Computed values

1. Mo3Rh (Pm-3n): r2SCAN D(E) averaged from about 0.2 eV below to about 0.2 eV above E_F 1.256 states/eV per atom
2. RhSn2 (Fm-3m): r2SCAN D(E) averaged from about 0.2 eV below to about 0.2 eV above E_F 0.372 states/eV per atom, average Fermi velocity 8.635 10⁵ m/s, polycrystalline shear modulus in the Voigt-Reuss-Hill approximation 34.12 GPa, Young's modulus (Voigt–Reuss–Hill average) 93.06 GPa, elastic constant C11 163.3 GPa, elastic constant C12 89.00 GPa
3. Mg4RhPd2Ag (R-3m): HSE03 D(E) averaged from about 0.2 eV below to about 0.2 eV above E_F 0.389 states/eV per atom
4. Ti3Ru4Sb (R-3m): r2SCAN D(E) averaged from about 0.2 eV below to about 0.2 eV above E_F 0.770 states/eV per atom
5. AlGa2 (I4/mmm), same cell size and shape as InGa2: WC D(E) averaged from about 0.2 eV below to about 0.2 eV above E_F 0.423 states/eV per atom
6. TiNbGa2As2 (P4mm): PBEsol D(E) averaged from about 0.2 eV below to about 0.2 eV above E_F 0.485 states/eV per atom, polycrystalline shear modulus in the Voigt-Reuss-Hill approximation 66.00 GPa, Young's modulus (Voigt–Reuss–Hill average) 169.4 GPa, elastic constant C11 214.7 GPa, elastic constant C12 113.2 GPa, elastic constant C13 74.04 GPa
7. CdSn4S2Te3 (I4/mmm): optB88-vdW D(E) averaged from about 0.2 eV below to about 0.2 eV above E_F 0.260 states/eV per atom
8. Mg3Y2Co2 (Cmmm), [100], [010] shear strain component = +3.6%: r2SCAN D(E) averaged from about 0.2 eV below to about 0.2 eV above E_F 0.664 states/eV per atom, strain energy 2.568 meV per atom, stress in shear 1.056 GPa